First-principles data

* GaSb [F$\bar{4}$3m], intrinsic stacking fault (ISF) on (111), biaxially stretched by 2% in the plane: LDA on r2SCAN geometries step in an electron's potential energy across the fault (going towards the cation face) -0.006 eV
* a shorted capacitor of wurtzite AlN (0001) between O-ended IrO2(101) electrodes, 8 cation planes thick, rutile IrO2 strained to fit the film, single domain: r2SCAN+rVV10 (remark: not checked against measurements) lower principal strain of the electrode to fit the film (positive if tensile) -2.4 %, higher principal strain of the electrode to fit the film (positive if tensile) 3.5 %
* reaction Mo(N(CH3)2)* + O* → Mo(CH3NCH2)* + OH* on Mo(110): optB88-vdW//rev-vdW-DF2 (remark: the same calculation in rev-vdW-DF2 missed its lab check) activation barrier from the separately adsorbed reactants 1.61 eV
* O-terminated TiN(111) (1 ML of O on the sites of the next N layer, with H on one third of the O atoms), surface O atom (bonded to 3 Ti, and to Al of the adsorbate; 0.1 Å above the adsorbate-free surface's top heavy atom) beside intact adsorbed AlMe2Cl, coverage 1.08 × 10¹⁴ cm⁻²: PBEsol ΔSCF on r2SCAN+rVV10 geometries (remark: its lab check passed, but had no case like this; an idealized termination) core-level O 1s binding energy (from the Fermi level, calibrated to one measured line) 531.07 eV
* pristine rhodium (111) substrate, Cl atom (bonded to Si) of intact adsorbed SiCl2, coverage 1.01 × 10¹⁴ cm⁻²: r2SCAN ΔSCF on r2SCAN+rVV10 geometries (remark: its lab check passed, but had no case like this; at best metastable, as a reacted form is lower) core-level Cl 2p3/2 binding energy (from the Fermi level, calibrated to one measured line) 198.84 eV
* V_O defect in the interface region of a-Al$_2$O$_3$ on a-SiO$_2$, distance to interface 1 = 5.9 Å, in a-SiO$_2$, Si coordination number 2: HSE06 (remark: one site in one model; this method missed its lab check) isotropic Si-29 hyperfine coupling of the atom with the most spin (charge state -1) -1039.3 MHz
* La-doped layered hexagonal Al$_{0.75}$Sc$_{0.25}$N (8.33% of cation sites, layers held flat), lattice-matched in plane to wurtzite (0001), biaxially strained by +1%, one SQS supercell (Al$_{32}$Sc$_{12}$La$_4$N$_{48}$): LDA (remark: not checked against measurements) energy relative to the wurtzite film 239.5 meV per formula unit
* gas-phase ion-pair formation e⁻ + Ga(EtCp)Me → GaMe⁺ + EtCp⁻ + e⁻: ωB97M-V//ωB97X-D3(BJ) (remark: not checked against measurements) thermochemical threshold energy at 0 K 7.28 eV
* dissociation of adsorbed CHOH into HCO* and H* on Al-terminated θ-CuAl$_2$(001): rev-vdW-DF2 (remark: this method missed its lab check) activation barrier from the adsorbed reactant 0.75 eV
* perovskite-type CaSnO$_3$, SG Pnma, σ$_{ij}$ = 0, pseudocubic a ≤ b ≤ c: r2SCAN+rVV10 (remark: not checked against measurements; from finite fields, so perhaps 2-3% low) optical permittivity along a 3.85, optical permittivity along b 3.83, optical permittivity along c 3.83
* GaN, Sc–vacancy complex (Sc$_{\mathrm{Ga}}$–Vac$_{\mathrm{Ga}}$), M$_{tot}$ = 1 μ_B at q = -2, M$_{tot}$ = 0 μ_B at q = -3: HISS (remark: this method missed its lab check) transition level above valence band (-2/-3) 2.60 eV, transition level below conduction band (-2/-3) 1.46 eV
* amorphous Si-O-C network in which 9% of the atoms are C and none are H (model stoichiometry Si$_{42}$C$_{10}$O$_{64}$), one Ar atom, at one supercell's bottleneck, ringed by 9 Si and 9 O atoms and centred 2.46 Å from the nearest atom of the empty host, with a closest Ar–O contact of 2.61 Å: rev-vdW-DF2 on r2SCAN+rVV10 geometries (remark: not checked against measurements; the glass is a bond-switching model) barrier to permeation (highest point of the easiest path through the glass, relative to the free gas) 0.68 eV, barrier to diffusion (highest point of the easiest path through the glass, relative to the lowest site) 0.95 eV
* TiZn$_{16}$ [Cmcm]: optB88-vdW//rev-vdW-DF2 (remark: not checked against measurements) harmonic enthalpy of formation at 298 K -0.054 eV/atom
* monoclinic Ga$_2$O$_3$, Mg-for-Ga substitution (Mg$_{\mathrm{Ga}}$), ground-state structure at each charge state q: HSE06 (remark: not checked against measurements) relaxation volume (charge -1, Fermi level at the valence band top) 3.2 Å³, relaxation volume (charge -1, Fermi level at the conduction band bottom) -4.3 Å³, slope of the formation energy with tensile biaxial strain in the (001) plane (charge -1, Fermi level at the valence band top) -53 meV/%, slope of the formation energy with tensile strain under uniaxial stress along [100] (charge -1, Fermi level at the valence band top) -15 meV/%
* Ni$_2$Si [Pnma], (111) slab, outer planes as cut: Ni/Ni/Ni/Ni at depths of 0.0/0.2/0.3/0.5 Å, axes: 5.0 × 3.7 × 7.0 Å: optB88-vdW//rev-vdW-DF2 (remark: not checked against measurements) surface energy (at mid-range chemical potentials) 2.34 J/m²
* amorphous phase of InGaZnO$_4$ (3 K/ps quench), O atom (bonded to 1 In, 1 Ga and 1 Zn; 2.86 Å from the defect) at interstitial H (charge -1; as a hydroxyl; nearest metals Ga at 2.4 Å, Ga at 2.5 Å, Zn at 2.5 Å, Ga at 2.8 Å and In at 2.8 Å): r2SCAN (remark: such values missed their lab check; a learned potential made the glass; the structure isn't a minimum in HSE06; metals trap two of the electrons, and in HSE06 such forms are almost never as stable as charge +1; includes a lasting rearrangement of the glass) quadrupole coupling C_Q of ¹⁷O 4.86 MHz, field-gradient asymmetry η 0.73